r2SCAN meta-GGA run on NaTiON [Pmmn], no spin finished: theoretical density = 3.26 g cm⁻³, cohesive energy per atom = 5.42 eV per atom
r2SCAN meta-GGA run on BaCN2 (barium cyanamide) [Pnnm] finished: theoretical density = 3.80 g cm⁻³, formation energy with respect to competing phases = -436 meV per atom, cohesive energy per atom = 5.75 eV per atom; vs measured: BaCN2 (orthorhombic, Pn21a or Pnma): density 3.11 g/cm³ (single crystal, X-ray density, X-ray diffraction)
r2SCAN meta-GGA run on RbB6 [Pm-3m] finished: theoretical density = 3.23 g cm⁻³, formation energy with respect to competing phases = -9 meV per atom, cohesive energy per atom = 5.42 eV per atom, density of states at the Fermi energy = 0.19 per eV per atom
r2SCAN+rVV10 run on Na8Ni3Ga4 [P4/nmm] finished: theoretical density = 2.74 g cm⁻³, cohesive energy per atom = 2.52 eV per atom, density of states at the Fermi energy = 0.434 per eV per atom
r2SCAN+rVV10 run on Cs4RbAu2Cl3 [P4/mmm] finished: theoretical density = 5.40 g cm⁻³, formation energy with respect to competing phases = 7 meV per atom, cohesive energy per atom = 3.06 eV per atom
r2SCAN meta-GGA run on GaPO4 (gallium phosphate) [C222_1] finished: theoretical density = 3.27 g cm⁻³, formation energy with respect to competing phases = 8 meV per atom, cohesive energy per atom = 5.24 eV per atom; vs measured: density 3.26 g/cm³ (orthorhombic (pseudotetragonal), metastable modification, X-ray density)
r2SCAN meta-GGA run on PtPS [P2_1/c] finished: theoretical density = 8.02 g cm⁻³, formation energy with respect to competing phases = 34 meV per atom, cohesive energy per atom = 4.60 eV per atom
r2SCAN+rVV10 run on TiCuSn [P63mc] finished: theoretical density = 7.69 g cm⁻³, formation energy with respect to competing phases = 9 meV per atom, cohesive energy per atom = 4.44 eV per atom, density of states at the Fermi energy = 0.43 per eV per atom